Relaxed structures from a DFT study of the etch step (*C)3Si• + COF2(g) → (*C)3SiF + COF(g) (the dangling bond taking F from COF2) on 4H-SiC(0001), with one H on each top Si atom

They can include metastable forms, forms that only their symmetry keeps from distorting, and reference structures, such as a clean host or a free molecule. Many lattices were held, and may come from another functional. Learned potentials proposed many of the starting structures, and made any amorphous part.

A slab (49 C, 2 F, 23 H, 1 O and 48 Si atoms, net moment 1 μB), relaxed in r2SCAN+rVV10 with the first 36 atoms held:
123
Lattice="10.6518 0 0 -5.3259 9.2248 0 0 0 27.5" pbc="T T F"
H 0 0 6
H 5.326 0 6
H 2.663 1.537 6
H 7.989 1.537 6
H 0 3.075 6
H 5.326 3.075 6
H -2.663 4.612 6
H 2.663 4.612 6
H 0 6.15 6
H 5.326 6.15 6
H -2.663 7.687 6
H 2.663 7.687 6
C 0 0 7.098
C 5.326 0 7.098
C 2.663 1.537 7.098
C 7.989 1.537 7.098
C 0 3.075 7.098
C 5.326 3.075 7.098
C -2.663 4.612 7.098
C 2.663 4.612 7.098
C 0 6.15 7.098
C 5.326 6.15 7.098
C -2.663 7.687 7.098
C 2.663 7.687 7.098
Si 3.551 0 7.729
Si 8.877 0 7.729
Si 0.888 1.537 7.729
Si 6.214 1.537 7.729
Si -1.775 3.075 7.729
Si 3.551 3.075 7.729
Si 0.888 4.612 7.729
Si 6.213 4.612 7.729
Si -1.775 6.15 7.729
Si 3.551 6.15 7.729
Si -4.438 7.687 7.729
Si 0.888 7.687 7.729
C 3.551 0.001 9.615
C 8.877 0 9.615
C 0.888 1.537 9.614
C 6.214 1.538 9.615
C -1.775 3.075 9.614
C 3.55 3.075 9.615
C 0.887 4.612 9.615
C 6.214 4.612 9.614
C -1.775 6.15 9.614
C 3.55 6.15 9.615
C -4.438 7.687 9.615
C 0.888 7.688 9.614
Si 0 0 10.244
Si 5.326 0 10.245
Si 2.663 1.538 10.244
Si 7.99 1.538 10.244
Si 0 3.074 10.243
Si 5.326 3.076 10.243
Si -2.663 4.612 10.244
Si 2.663 4.612 10.244
Si 5.326 6.149 10.243
Si 0 6.151 10.243
Si -2.662 7.688 10.243
Si 2.663 7.687 10.243
C 0.001 0 12.126
C 5.327 0.001 12.127
C 2.663 1.538 12.126
C 7.991 1.537 12.125
C 0 3.073 12.125
C 5.325 3.076 12.125
C -2.662 4.612 12.127
C 2.662 4.612 12.126
C 5.325 6.149 12.124
C 0 6.152 12.125
C -2.661 7.688 12.125
C 2.663 7.688 12.125
Si 1.776 0 12.761
Si 7.102 0.001 12.762
Si -0.887 1.537 12.761
Si 4.439 1.538 12.762
Si 1.775 3.075 12.762
Si 7.101 3.073 12.759
Si -0.885 4.612 12.758
Si 4.437 4.612 12.76
Si -3.55 6.152 12.756
Si 1.775 6.15 12.762
Si -0.887 7.688 12.761
Si 4.438 7.687 12.759
C 4.437 7.689 14.649
C 1.775 0.001 14.652
C -0.888 1.538 14.653
C 4.437 1.538 14.653
C 1.776 3.075 14.653
C 7.097 3.068 14.654
C -0.88 4.613 14.652
C 4.438 4.612 14.652
C -3.554 6.158 14.651
C 1.776 6.151 14.653
C -0.888 7.688 14.653
C 1.776 9.224 14.652
Si 0 0 15.271
Si 5.326 0.001 15.271
Si 2.663 1.538 15.272
Si 7.989 1.534 15.274
Si 0.002 3.073 15.274
Si 5.323 3.075 15.275
Si -2.663 4.613 15.25
Si 2.663 4.613 15.274
Si 0.002 6.152 15.274
Si 5.323 6.152 15.26
Si -2.662 7.69 15.274
Si 2.663 7.687 15.273
H 5.318 6.16 16.749
H 5.327 0.002 16.76
H 2.662 1.536 16.762
H 7.989 1.53 16.764
H 0.004 3.073 16.762
H 5.321 3.076 16.765
H 2.666 4.614 16.763
H 0.001 6.152 16.763
H -2.666 7.689 16.763
H 2.667 7.687 16.763
H 5.326 9.218 16.761
F 6.673 4.909 18.92
C 5.824 5.872 19.223
F 6.489 7.01 19.195
O 4.687 5.739 19.477

A slab (49 C, 2 F, 23 H, 1 O and 48 Si atoms, net moment 1 μB), relaxed in r2SCAN+rVV10 with the first 36 atoms held:
123
Lattice="10.6518 0 0 -5.3259 9.2248 0 0 0 27.5" pbc="T T F"
H 0 0 6
H 5.326 0 6
H 2.663 1.537 6
H 7.989 1.537 6
H 0 3.075 6
H 5.326 3.075 6
H -2.663 4.612 6
H 2.663 4.612 6
H 0 6.15 6
H 5.326 6.15 6
H -2.663 7.687 6
H 2.663 7.687 6
C 0 0 7.098
C 5.326 0 7.098
C 2.663 1.537 7.098
C 7.989 1.537 7.098
C 0 3.075 7.098
C 5.326 3.075 7.098
C -2.663 4.612 7.098
C 2.663 4.612 7.098
C 0 6.15 7.098
C 5.326 6.15 7.098
C -2.663 7.687 7.098
C 2.663 7.687 7.098
Si 3.551 0 7.729
Si 8.877 0 7.729
Si 0.888 1.537 7.729
Si 6.214 1.537 7.729
Si -1.775 3.075 7.729
Si 3.551 3.075 7.729
Si 0.888 4.612 7.729
Si 6.213 4.612 7.729
Si -1.775 6.15 7.729
Si 3.551 6.15 7.729
Si -4.438 7.687 7.729
Si 0.888 7.687 7.729
C 3.55 0.001 9.615
C 8.876 0 9.615
C 0.888 1.538 9.615
C 6.213 1.538 9.615
C -1.775 3.075 9.615
C 3.55 3.075 9.615
C 0.888 4.613 9.615
C 6.214 4.613 9.615
C -1.776 6.15 9.615
C 3.55 6.15 9.615
C -4.439 7.688 9.615
C 0.887 7.688 9.615
Si 0 0.001 10.244
Si 5.325 0 10.245
Si 2.663 1.538 10.244
Si 7.989 1.538 10.244
Si 0 3.075 10.244
Si 5.326 3.075 10.244
Si -2.663 4.612 10.245
Si 2.663 4.613 10.245
Si 0 6.15 10.244
Si 5.325 6.15 10.244
Si -2.663 7.688 10.244
Si 2.663 7.688 10.244
C -0.001 0.001 12.125
C 5.325 0.001 12.126
C 2.663 1.538 12.125
C 7.988 1.538 12.126
C 0 3.076 12.126
C 5.326 3.076 12.127
C -2.663 4.613 12.13
C 2.663 4.613 12.126
C -0.001 6.15 12.127
C 5.326 6.15 12.126
C -2.663 7.688 12.126
C 2.662 7.688 12.125
Si 1.775 0.001 12.761
Si 7.101 0 12.761
Si -0.888 1.538 12.761
Si 4.438 1.538 12.762
Si 1.775 3.076 12.762
Si 7.099 3.073 12.761
Si -0.886 4.613 12.761
Si 4.438 4.613 12.763
Si -3.552 6.152 12.759
Si 1.775 6.151 12.762
Si -0.888 7.688 12.762
Si 4.438 7.688 12.761
C 1.775 0 14.65
C 4.438 7.688 14.65
C 7.101 0.001 14.651
C -0.888 1.538 14.651
C 4.438 1.54 14.651
C 1.775 3.076 14.652
C 7.102 3.078 14.659
C -0.891 4.613 14.659
C 4.438 4.614 14.653
C -3.549 6.148 14.654
C 1.774 6.151 14.652
C -0.889 7.689 14.653
Si -2.664 4.614 15.228
Si -0.001 0.001 15.27
Si 5.326 0.002 15.271
Si 2.662 1.538 15.27
Si 7.99 1.535 15.274
Si 0.001 3.072 15.275
Si 5.321 3.077 15.278
Si 2.662 4.614 15.273
Si 0 6.155 15.276
Si 5.323 6.152 15.274
Si -2.664 7.691 15.273
Si 2.663 7.688 15.271
H -0.001 0.003 16.759
H 5.328 0.004 16.76
H 2.662 1.535 16.759
H 7.993 1.521 16.762
H 0.009 3.065 16.763
H 5.314 3.076 16.766
F -2.666 4.618 16.84
H 2.662 4.614 16.762
H 0.004 6.161 16.765
H 5.323 6.162 16.761
H -2.673 7.695 16.761
H 2.664 7.688 16.76
O 5.965 5.173 19.245
F -2.779 6.352 19.23
C 7.117 5.275 19.422

A slab (49 C, 2 F, 23 H, 1 O and 48 Si atoms, net moment 1 μB), relaxed in r2SCAN+rVV10 with the first 36 atoms held:
123
Lattice="10.6518 0 0 -5.3259 9.2248 0 0 0 27.5" pbc="T T F"
H 0 0 6
H 5.326 0 6
H 2.663 1.537 6
H 7.989 1.537 6
H 0 3.075 6
H 5.326 3.075 6
H -2.663 4.612 6
H 2.663 4.612 6
H 0 6.15 6
H 5.326 6.15 6
H -2.663 7.687 6
H 2.663 7.687 6
C 0 0 7.098
C 5.326 0 7.098
C 2.663 1.537 7.098
C 7.989 1.537 7.098
C 0 3.075 7.098
C 5.326 3.075 7.098
C -2.663 4.612 7.098
C 2.663 4.612 7.098
C 0 6.15 7.098
C 5.326 6.15 7.098
C -2.663 7.687 7.098
C 2.663 7.687 7.098
Si 3.551 0 7.729
Si 8.877 0 7.729
Si 0.888 1.537 7.729
Si 6.214 1.537 7.729
Si -1.775 3.075 7.729
Si 3.551 3.075 7.729
Si 0.888 4.612 7.729
Si 6.213 4.612 7.729
Si -1.775 6.15 7.729
Si 3.551 6.15 7.729
Si -4.438 7.687 7.729
Si 0.888 7.687 7.729
C 3.551 0 9.615
C 8.876 0 9.615
C 0.888 1.537 9.615
C 6.214 1.538 9.615
C -1.776 3.075 9.615
C 3.55 3.075 9.615
C 0.887 4.612 9.615
C 6.214 4.612 9.615
C -1.776 6.15 9.615
C 3.55 6.15 9.615
C -4.438 7.687 9.615
C 0.888 7.688 9.615
Si 0 0 10.244
Si 5.326 0 10.244
Si 2.663 1.538 10.243
Si 7.99 1.537 10.243
Si -0.001 3.074 10.243
Si 5.325 3.076 10.243
Si -2.663 4.612 10.243
Si 2.663 4.612 10.245
Si 5.325 6.149 10.243
Si 0 6.15 10.243
Si -2.662 7.687 10.243
Si 2.663 7.687 10.244
C 0 -0.001 12.127
C 5.326 0.001 12.127
C 2.663 1.538 12.126
C 7.99 1.538 12.125
C -0.001 3.074 12.126
C 5.325 3.076 12.125
C -2.663 4.612 12.127
C 2.662 4.612 12.128
C 5.325 6.149 12.125
C -0.001 6.151 12.125
C -2.662 7.687 12.125
C 2.663 7.687 12.126
Si 1.775 0 12.76
Si 7.102 0.001 12.762
Si -0.888 1.537 12.762
Si 4.438 1.539 12.762
Si 1.774 3.075 12.762
Si 7.1 3.074 12.758
Si -0.887 4.612 12.757
Si 4.437 4.613 12.762
Si -3.552 6.15 12.757
Si 1.774 6.15 12.762
Si -0.887 7.688 12.759
Si 4.438 7.687 12.763
C 1.774 0.002 14.651
C 7.101 0 14.653
C -0.888 1.538 14.653
C 4.437 1.537 14.653
C 1.776 3.074 14.654
C 7.097 3.069 14.653
C -0.881 4.613 14.653
C 4.438 4.613 14.654
C -3.555 6.156 14.652
C 1.775 6.151 14.654
C -0.888 7.688 14.65
C 4.437 7.688 14.654
Si -0.001 0 15.274
Si 5.326 0.001 15.27
Si 2.663 1.537 15.272
Si 7.989 1.536 15.275
Si 0.001 3.073 15.275
Si 5.323 3.075 15.274
Si -2.663 4.612 15.253
Si 2.662 4.613 15.271
Si 0.001 6.152 15.273
Si 5.323 6.151 15.276
Si -2.662 7.691 15.259
Si 2.663 7.688 15.273
H -2.654 7.7 16.749
H 0.003 -0.001 16.763
H 2.663 1.532 16.762
H 7.989 1.535 16.764
H 0.001 3.074 16.764
H 5.318 3.072 16.763
H 2.661 4.612 16.761
H -0.003 6.156 16.763
H 5.324 6.151 16.766
H 2.662 7.688 16.763
H -0.004 9.221 16.76
F -2.952 5.9 18.965
C -3.213 7.169 19.209
O -4.275 7.666 19.235
F -2.064 7.776 19.431

A slab (49 C, 2 F, 23 H, 1 O and 48 Si atoms, net moment 1 μB), relaxed in r2SCAN+rVV10 with the first 36 atoms held:
123
Lattice="10.6518 0 0 -5.3259 9.2248 0 0 0 27.5" pbc="T T F"
H 0 0 6
H 5.326 0 6
H 2.663 1.537 6
H 7.989 1.537 6
H 0 3.075 6
H 5.326 3.075 6
H -2.663 4.612 6
H 2.663 4.612 6
H 0 6.15 6
H 5.326 6.15 6
H -2.663 7.687 6
H 2.663 7.687 6
C 0 0 7.098
C 5.326 0 7.098
C 2.663 1.537 7.098
C 7.989 1.537 7.098
C 0 3.075 7.098
C 5.326 3.075 7.098
C -2.663 4.612 7.098
C 2.663 4.612 7.098
C 0 6.15 7.098
C 5.326 6.15 7.098
C -2.663 7.687 7.098
C 2.663 7.687 7.098
Si 3.551 0 7.729
Si 8.877 0 7.729
Si 0.888 1.537 7.729
Si 6.214 1.537 7.729
Si -1.775 3.075 7.729
Si 3.551 3.075 7.729
Si 0.888 4.612 7.729
Si 6.213 4.612 7.729
Si -1.775 6.15 7.729
Si 3.551 6.15 7.729
Si -4.438 7.687 7.729
Si 0.888 7.687 7.729
C 3.55 0 9.615
C 8.876 0 9.615
C 0.887 1.537 9.615
C 6.213 1.538 9.615
C -1.776 3.075 9.614
C 3.55 3.075 9.615
C 0.887 4.612 9.615
C 6.213 4.612 9.615
C -1.776 6.15 9.615
C 3.55 6.15 9.615
C -4.438 7.687 9.615
C 0.888 7.688 9.615
Si 0 0 10.244
Si 5.325 0 10.244
Si 2.662 1.538 10.243
Si 7.989 1.537 10.243
Si -0.001 3.074 10.243
Si 5.325 3.076 10.243
Si -2.663 4.612 10.244
Si 2.662 4.612 10.245
Si 5.325 6.149 10.243
Si -0.001 6.151 10.243
Si -2.662 7.687 10.243
Si 2.663 7.687 10.243
C 0 -0.001 12.127
C 5.325 0.001 12.127
C 2.662 1.538 12.126
C 7.99 1.538 12.125
C -0.002 3.074 12.125
C 5.324 3.076 12.125
C -2.664 4.612 12.128
C 2.661 4.612 12.127
C 5.324 6.149 12.125
C -0.002 6.151 12.125
C -2.662 7.687 12.125
C 2.662 7.687 12.126
Si 1.775 -0.001 12.761
Si 7.101 0.001 12.761
Si -0.888 1.537 12.761
Si 4.437 1.539 12.761
Si 1.773 3.075 12.762
Si 7.099 3.074 12.758
Si -0.887 4.612 12.758
Si 4.437 4.613 12.761
Si -3.552 6.151 12.758
Si 1.773 6.15 12.761
Si -0.888 7.688 12.761
Si 4.438 7.686 12.762
C 1.774 0.001 14.652
C 7.101 0 14.652
C 4.436 1.537 14.652
C 9.763 1.538 14.653
C 1.774 3.074 14.653
C 7.095 3.068 14.653
C -0.881 4.612 14.652
C 4.437 4.613 14.652
C 1.774 6.151 14.653
C 7.096 6.157 14.652
C -0.889 7.687 14.653
C 4.436 7.688 14.653
Si 5.325 0 15.27
Si 10.651 0 15.27
Si 2.661 1.537 15.271
Si 7.988 1.536 15.273
Si 0 3.073 15.274
Si 5.321 3.074 15.273
Si 2.661 4.613 15.269
Si 7.987 4.613 15.251
Si 0 6.151 15.272
Si 5.322 6.15 15.274
Si -2.664 7.69 15.273
Si 2.662 7.688 15.271
H -0.002 0.001 16.76
H 5.326 0 16.76
H 2.662 1.538 16.761
H 7.989 1.533 16.763
H 0 3.074 16.764
H 5.315 3.072 16.762
H 2.662 4.613 16.759
H 0 6.151 16.763
H 5.321 6.15 16.764
H -2.663 7.693 16.762
H 2.661 7.688 16.761
F -1.961 4.23 19.207
C -1.654 4.332 20.487
F -0.671 3.488 20.727
O -2.165 5.044 21.267

A slab (49 C, 2 F, 23 H, 1 O and 48 Si atoms, net moment 1 μB), relaxed in r2SCAN+rVV10 with the first 36 atoms held:
123
Lattice="10.6518 0 0 -5.3259 9.2248 0 0 0 27.5" pbc="T T F"
H 0 0 6
H 5.326 0 6
H 2.663 1.537 6
H 7.989 1.537 6
H 0 3.075 6
H 5.326 3.075 6
H -2.663 4.612 6
H 2.663 4.612 6
H 0 6.15 6
H 5.326 6.15 6
H -2.663 7.687 6
H 2.663 7.687 6
C 0 0 7.098
C 5.326 0 7.098
C 2.663 1.537 7.098
C 7.989 1.537 7.098
C 0 3.075 7.098
C 5.326 3.075 7.098
C -2.663 4.612 7.098
C 2.663 4.612 7.098
C 0 6.15 7.098
C 5.326 6.15 7.098
C -2.663 7.687 7.098
C 2.663 7.687 7.098
Si 3.551 0 7.729
Si 8.877 0 7.729
Si 0.888 1.537 7.729
Si 6.214 1.537 7.729
Si -1.775 3.075 7.729
Si 3.551 3.075 7.729
Si 0.888 4.612 7.729
Si 6.213 4.612 7.729
Si -1.775 6.15 7.729
Si 3.551 6.15 7.729
Si -4.438 7.687 7.729
Si 0.888 7.687 7.729
C 3.55 0 9.615
C 8.876 -0.001 9.615
C 0.887 1.537 9.615
C 6.213 1.538 9.615
C -1.776 3.075 9.615
C 3.549 3.075 9.615
C 0.887 4.612 9.616
C 6.213 4.612 9.615
C -1.776 6.149 9.615
C 3.55 6.15 9.615
C -4.439 7.687 9.615
C 0.887 7.688 9.615
Si -0.001 0 10.244
Si 5.326 0 10.244
Si 2.662 1.538 10.243
Si 7.989 1.537 10.243
Si -0.001 3.074 10.243
Si 5.325 3.075 10.243
Si -2.664 4.612 10.243
Si 2.662 4.612 10.245
Si 5.325 6.149 10.243
Si -0.001 6.15 10.243
Si -2.663 7.687 10.243
Si 2.662 7.687 10.244
C 5.325 0.001 12.126
C 2.662 1.538 12.125
C 7.989 1.538 12.125
C -0.002 3.074 12.126
C 5.324 3.076 12.125
C 2.66 4.612 12.128
C 7.987 4.612 12.127
C 5.324 6.148 12.126
C -0.002 6.15 12.125
C -2.663 7.687 12.125
C 2.662 7.687 12.126
C 5.325 9.224 12.127
Si 1.774 0 12.76
Si 7.101 0.001 12.762
Si 4.437 1.538 12.761
Si 9.763 1.537 12.762
Si 1.773 3.074 12.762
Si 7.099 3.074 12.758
Si -0.889 4.612 12.758
Si 4.436 4.612 12.762
Si 7.099 6.15 12.757
Si 1.773 6.15 12.762
Si -0.888 7.688 12.759
Si 4.437 7.686 12.763
C 1.774 0.001 14.651
C 7.1 -0.001 14.653
C 4.435 1.537 14.652
C 9.763 1.537 14.653
C 1.774 3.073 14.653
C 7.096 3.069 14.654
C -0.882 4.612 14.654
C 4.436 4.613 14.653
C 1.773 6.151 14.654
C 7.096 6.156 14.653
C -0.889 7.687 14.65
C 4.436 7.687 14.654
Si 5.325 0.001 15.269
Si 10.65 -0.001 15.273
Si 2.662 1.537 15.271
Si 7.988 1.535 15.275
Si 0 3.073 15.275
Si 5.321 3.074 15.273
Si 2.66 4.612 15.271
Si 7.987 4.612 15.253
Si -0.001 6.152 15.273
Si 5.321 6.15 15.276
Si -2.663 7.691 15.259
Si 2.661 7.687 15.273
H -2.656 7.702 16.749
H 2.663 1.533 16.762
H 7.989 1.532 16.764
H 0.001 3.072 16.764
H 5.314 3.07 16.763
H 2.659 4.611 16.76
H 5.323 6.15 16.766
H -0.004 6.158 16.764
H 2.659 7.688 16.763
H -5.324 9.223 16.763
H -0.005 9.222 16.759
F -2.628 5.862 18.946
C -2.943 7.112 19.223
O -4.027 7.552 19.308
F -1.818 7.775 19.401
